Calculated properties

Calculations on AgHg2AlSe4 (I-42m) with r2SCAN+rVV10 yield a shear modulus G of 14 GPa and an E of 39 GPa.
Calculations on Ba₁₁In₆O₃ (#140) with r2SCAN+rVV10 yield a shear modulus G of 21 GPa and an E of 52 GPa.
Calculations on ErBi₂O₄I (#123) with DFT-r2SCAN yield a shear modulus G of 43 GPa and an E of 108 GPa.
Experiment gives CaMoO4 (I41/a) a Young's modulus of 103 GPa. Experiment gives CaMoO4 (powellite, I41/a) a shear modulus of 39.9 GPa (single crystal, 298 K, isotropic average). With DFT-r2SCAN, we obtain for CaMoO₄ (#141) a shear modulus G of 29 GPa and an E of 79 GPa.
Experimentally, Pb (Fm-3m) has a shear modulus of 5.59 GPa (fcc) and a Young's modulus of 16 GPa. With r2SCAN+rVV10, we obtain for Pb (#225) a shear modulus G of 11 GPa and an E of 32 GPa.
With DFT-r2SCAN, we obtain for MgGeP2 (I-42d) a shear modulus G of 35 GPa and an E of 90 GPa.
Calculations on ZnC₂S₂O₆F₆ (#148) with r2SCAN+rVV10 yield a shear modulus G of 14 GPa and an E of 34 GPa.
Calculations on Zr₄NbC₄ (#87) with DFT-PBEsol yield a shear modulus G of 133 GPa and an E of 328 GPa.